[PBEsol ΔSCF on r²SCAN+rVV10 geometries] bare α-quartz SiO2(0001), closed by siloxane bridges (remark: its lab check passed, but had no case like this): binding energy E_b of the 2p3/2 level of interior silicon approximately 4 Å deep (with respect to the vacuum level, aligned to one measured peak) = 108.74 eV, binding energy E_b of the 1s level of interior oxygen approximately 4 Å deep (with respect to the vacuum level, aligned to one measured peak) = 538.28 eV
[DFT-PBEsol] polar orthorhombic (Pca21) Hf0.5Zr0.5O2 with Sr on 3.12% of the cation sites and compensating vacancies on 1.56% of the O sites, (001) film at -2% biaxial strain, one quasi-random Zr16Hf15SrO63 cell, single domain, axis 1 the long one and 3 along the polarization as counted from fluorite (remark: not checked against measurements): d33,f along the film normal = -2.25 pm/V
[HSE06 on r²SCAN geometries] amorphous In-Ga mixed oxide with a molar In-to-Ga ratio of 1:2, O vacancy (charge +1; the missing O was bonded to 3 Ga; nearest metals Ga at 2.0 Å, Ga at 2.1 Å, Ga at 2.4 Å, Ga at 2.8 Å and Ga at 3.3 Å) (remark: not checked against measurements; a learned potential made the glass; this form is never the stable one in HSE06): RMS field spread σ_B of the whole In, Ga and H EPR hyperfine pattern about its center of gravity = 70.5 mT, standard deviation σ of the entire In, Ga and H hyperfine pattern in ESR after removing the nucleus with the largest contribution = 35.5 mT, spin participation number divided by the number of atoms in the cell (N ≈ 180) = 0.041
[r²SCAN + T-matrix and Boltzmann transport] germanium, point defect N(Ge), 1×10²⁰ cm⁻³ of defects in the -1 charge state, neglecting phonon-carrier scattering (remark: this method missed its lab check on dopants that give free carriers; sensitive to a small gap between the defect's levels): avg. phonon-defect relaxation rate 1/τ_def (f = 0.5 THz) = 0.058 ns⁻¹, avg. phonon-defect relaxation rate 1/τ_def (f = 1 THz) = 1.0 ns⁻¹, avg. phonon-defect relaxation rate 1/τ_def (f = 1.5 THz) = 5.9 ns⁻¹, avg. phonon-defect relaxation rate 1/τ_def (f = 2 THz) = 23 ns⁻¹, avg. phonon-defect relaxation rate 1/τ_def (f = 3 THz) = 37 ns⁻¹, avg. phonon-defect relaxation rate 1/τ_def (f = 4 THz) = 12 ns⁻¹
[r²SCAN with semicore states] am-InGaZnO4, undefected (remark: such values missed their lab check, which had only other elements; a learned potential made the glass): ensemble average of the mean ¹¹⁵In C_Q magnitude over 8 quenched structures = 218 MHz, average magnitude of the ¹¹⁵In quadrupole coupling constant C_Q, lowest of 8 melt-quenched structures = 201 MHz, mean absolute ¹¹⁵In quadrupolar coupling constant C_Q (maximum of 8 quenched samples) = 246 MHz, scatter (1σ) of the mean size of the quadrupole coupling C_Q of ¹¹⁵In (over 8 quenched samples) = 16 MHz
[DFT-PBEsol] cobalt in P6_3/mmc, hexagonal, (0001) cleavage through a layer of substitutional Pd on Co sites, Pd coverage 4.78 atoms nm⁻² or 1 per 4 primitive 1×1 cells, no net cell charge, cleavage through a 1.98 Å interlayer gap, Pd on the relaxed free surface after separation: q_Bader(Pd) = -0.45 e, shortest palladium-cobalt distance = 2.473 Å, signed perpendicular distance Δz of Pd above the outermost atom of the host = 0.28 Å, atomic magnetic moment of palladium = 0.34 μB
[DFT-PBEsol] nickel disilicide, B-steps, running along a close-packed direction with triangular microfacets, on the (111) surface, fluorite structure, unreconstructed, terrace ending in a whole Si-Ni-Si layer, one layer high, from the vicinal (553) surface with terraces 14.3 Å wide, second lowest-energy edge termination in PBEsol at midway chemical potentials, whose least coordinated atom is Ni with 4 neighbours, with 1 fewer Si atom per period than the crystal and its terraces would have, for the Ni atom with 4 neighbours within 2.80 Å: atomic shift from the bulk-truncated position perpendicular to the vicinal plane (positive toward the vacuum) = -0.25 Å, mean signed deviation of bond lengths from their bulk values = -3.5 %, occupied d-band center relative to the Fermi level = -2.13 eV
[DFT (r2SCAN)] rhombohedral BaTiO3 in R3m, F on O's site: d_NN(F–Ti) at q = +1 = 2.20 Å, F dopant offset from the lattice site at q = +1 = 0.05 Å, d_NN(F–Ti) at q = 0 = 2.15 Å, F dopant offset from the lattice site at q = 0 = 0.01 Å
[RPBE at r²SCAN's lattice] diamond cubic Si in Fd-3m, Au on Si's site next to interstitial F, charge 0, C1 symmetry (remark: the ground state's spin is unsure; further local modes may be missing): bond length r(F–Si) at the defect centre (64-site cell, one-point Brillouin-zone sampling) = 1.643 Å
[LAK on r²SCAN geometries] am-In2O3, O atom (bonded to 4 In at 2.15 to 2.37 Å), melt-quench model no. 2, without defects (remark: such values missed their lab check; a learned potential made the glass): ¹⁷O QCC (C_Q) = -1.22 MHz
[DFT (r2SCAN)] F interstitial at the coincidence-site-lattice interface between NiAl(110) and Ta-terminated TaN(0001) with the WC structure, lowest-energy interstitial position, area per solute 1.51 nm², commensurate at 13:20 surface cells, twist angle of 16.1°, in-plane strains of 1.5% and -0.6% in TaN (remark: not checked against measurements; an idealized interface, with no sites tried inside the TaN): segregation energy relative to an interstitial site in bulk NiAl (negative = favourable) = -1.49 eV
[rev-vdW-DF2] CH2CHCHCH2 adsorbed on Mo(110): nearest surface Mo distance from adsorbate C = 2.19 Å, nearest surface Mo distance from adsorbate H = 2.00 Å, longest carbon-hydrogen bond length in the adsorbate = 1.16 Å, max. C-C bond length (adsorbate) = 1.49 Å